Calculated properties

With B3LYP-D4/C-PCM with no outer waters, we obtain for [Hf(NH3)(OH)2(H2O)5]²⁺ in aqueous solution (triangular dodecahedron, spin multiplicity 1) a Hf–N(NH3) distance of 2.348 Å, a Hf–O(hydroxo) bond length of 2.017 Å, a length of the shortest Hf–OH₂ bond of 2.300 Å and a longest Hf–O(aqua) distance of 2.421 Å.